First-principles data

## beta-Si3N4 in P63/m, hafnium replacing silicon
G₀W₀@r2SCAN + r2SCAN relaxation energies results
remark: spin-orbit coupling matters here, and is left out; less sure for a partly filled d or f shell; a charge may not be stable; an unsure finite-size correction; the carriers may be the host's own; the host's gap may be too narrow; not converged with the cell's size; not checked against measurements
(2−/4−) transition level above the valence band: 6.11 eV

## O-vacancy defect in a-In-Ga-Zn-O of metal composition In:Ga:Zn = 1:4:1 (atomic), averaged over sites
DD-PBE0 + transition-state theory with r2SCAN prefactors results
remark: a learned potential made the glass; not checked against measurements; in r2SCAN it would probably ionise first at most sites; a larger cell would probably lower r2SCAN's barrier at most sites
log10(rate/s⁻¹) at T = 100 °C, vacancy migration by the lowest-barrier single hop, charge 0: -14.2
log10(rate/s⁻¹) at T = 250 °C, vacancy migration by the lowest-barrier single hop, charge 0: -6.1
log10(rate/s⁻¹) at T = 400 °C, vacancy migration by the lowest-barrier single hop, charge 0: -1.6

## an isolated pair of neutral Y and Lu atoms, lowest electronic state found, head-on collision, by centre-of-mass energy
scalar-relativistic ωB97M-V results
remark: not checked against measurements
minimum internuclear distance at a collision energy of 1000 eV: 0.690 Å
minimum internuclear distance at a collision energy of 3000 eV: 0.511 Å

## TiI4 adsorbed on fluorinated monoclinic HfO2(-111), with 18.3 F per nm², coverage 0.76 per nm², intact
r2SCAN+rVV10 results
remark: not checked against measurements; the surface is metastable, as it has a lower form; a bond of the surface opens
adsorption energy, defined as E(adsorbate/surface) − E(surface) − E(free adsorbate): -0.62 eV

## dissociation of adsorbed CH3CH2OH into adsorbed CH3CHOH and H on F-precovered Mo(110) (10.7 F atoms per nm²), supercell area of 1.12 nm²
harmonic transition-state theory on rev-vdW-DF2 results
remark: this method missed its lab check on clean surfaces' barriers; the layer rearranges into a higher form than its reference, and a lower one may exist; the layer has a lower arrangement that the search missed; the barrier may be too high, as the path starts above the reactants' lowest state
log10 k_b (s⁻¹ per site, unit coverages) at 300 °C: 4.6

## isolated neutral Rh–Cs atom pair, lowest state found, referenced to the free atoms
scalar-relativistic CCSD(T) results
remark: not checked against measurements
energy relative to the separated atoms at R = 0.35 Å: 9136.2 eV
energy relative to the separated atoms at R = 0.4 Å: 6332.4 eV
energy relative to the separated atoms at R = 0.45 Å: 4584.6 eV
energy relative to the separated atoms at R = 0.5 Å: 3403.9 eV
energy relative to the separated atoms at R = 0.6 Å: 1930.6 eV
energy relative to the separated atoms at R = 0.7 Å: 1118.7 eV

## gas-phase ion-pair formation e⁻ + isoprene → CH3C(CH2)CCH2⁺ + H⁻ + e⁻, parent molecule: 2-methyl-1,3-butadiene
CCSD(T)//ωB97X-D3(BJ) results
remark: not checked against measurements
thermochemical threshold E_th(0 K): 10.95 eV

## α-cristobalite SiO2(101) with 4.9 single silanols per nm², reaction O-SiMe3* + Hf(NEtMe)4 → O-Hf(NEtMe)3* + SiMe3(NEtMe) (inhibitor's displacement; following O-H* + SiMe3(NMe2) → O-SiMe3* + HNMe2; the grafted Si is bonded to one O of the surface), 1.63 nm² cell
r2SCAN+rVV10 results
ZPE correction to the activation barrier, relative to the adsorbed state: -0.05 eV
ΔE_ZPE of the TS with respect to the separated reactants: -0.04 eV
ZPE shift of the initial-state adsorption energy (before reaction): 0.00 eV

## Y-for-Al substitution at the (11-20) 180° domain wall of wurtzite-structure AlN, wall: armchair IDB, defect charge: 0, wall area per defect: 107 Å²
r2SCAN+rVV10 results
d_min(Y) at the lowest-energy domain-wall site: 2.16 Å
QTAIM (Bader) net charge of Y at its lowest-energy position at the domain wall: 1.97 e
shortest yttrium bond in the energetically preferred domain: 2.16 Å
Bader atomic charge of Y in the domain where it is most stable: 1.97 e

## gaseous MgEtCl⁻, doublet, anion of: chloro(ethyl)magnesium
ωB97X-D3(BJ) results
centre-to-ligand Mg–C distance: 2.150 Å
d(Mg–Cl): 2.323 Å
C–Mg–Cl valence angle: 117 °

## the first transition state in the aqueous cleavage of the Si-O bond of SiF3-OAs(OH)2 (a cluster model of arsenic-doped oxide) by water (helped by H3PO4), 3 further explicit waters, etchant at 1 mol/L, associative path; at this point: Si-O forms
B3LYP-D4/C-PCM results
internuclear distance of the scissile Si–O bond to the leaving group: 1.599 Å
magnitude of the imaginary wavenumber: 139 cm-1
length of the forming Si–O bond: 2.288 Å
angle θ between the incipient bond and the bond to the leaving group (LG): 81 °

## clean AlN(11-20), reaction Ga (adatom) + Al (top layer) → Ga (top layer) + Al (adatom) (an adatom's exchange into the top layer), 1.07 nm² cell
r2SCAN+rVV10 results
remark: not checked against measurements
activation energy: 2.80 eV
reverse barrier: 1.02 eV

## diamond cubic Si in Fd-3m, B on Si's site next to a vacancy of Si, charge 0, spin 1/2, about Cs symmetry, nucleus: Si with 4 Si at 2.36 Å, 3.81 Å from the atom with the most spin
HSE06 results
Voronoi spin population of the atom: 0.035 electrons
s-projected spin magnetization within the atom's PAW sphere: 0.003 electrons
local p-channel spin population (PAW-sphere projection): 0.013 electrons
integrated d spin density inside the atomic PAW sphere: 0.001 electrons

## gaseous Ru(NH2)2⁺, cation of: diamidoruthenium
ωB97M-V//ωB97X-D3(BJ) results
ground state multiplicity M: 2

## the aqueous half-reaction [SnCl2(OH)2(H2O)2] + 2 e⁻ ⇌ [SnCl2(OH)2]²⁻ + 2 H2O
ωB97M-V/SMD//B3LYP-D4 with no outer waters and a literature proton hydration energy results
remark: this method missed its lab check; the method's mean absolute error on like measurements is 0.49 V
standard electrode potential vs SHE: -0.04 V

## one Li atom on suspended single-layer 1H-MoTe2 containing one Mo vacancy, at its most stable site
r2SCAN+rVV10 results
atom-to-midplane distance of the sheet: 0.00 Å
Bader charge of Li: 0.86 e
Hirshfeld spin moment of Li: 0.05 μB
net spin magnetization: 5 μB
minimum Li–Te distance: 2.76 Å